Computed values

tetragonal CdHg2ZnTe4 [#82] / SG4 / atomic volume 32.6 Å3/atom
monoclinic LiHgCl3 [#12] / r2SCAN (remark: doubtful: it includes the strain energy of another functional's geometry) / ΔEf -1.25 eV per atom
orthorhombic Ta2Nb2CN [#44] / PBEsol (remark: without LO-TO splitting) / highest Γ-point phonon frequency 681 cm⁻¹
rhombohedral ZnAu [#166], 4 + 4 superlattice / r²SCAN+SOC / density of states N(E) averaged over approximately EF ± 0.4 eV 0.282 states/eV per atom
tetragonal TiIrRuSn [#119] / HISS / atomic volume 15.2 Å3/atom
AlB3N4 [P-43m] / PBEsol / bulk modulus 317 GPa
NbIr3 [P63/mmc], on the lattice of WIr3 / PET-OMat-S (machine-learned potential) (remark: without LO-TO splitting) / highest Γ-point phonon frequency 222 cm⁻¹
orthorhombic MoWO6 [#35] / PBEsol / atomic volume 13.9 Å3/atom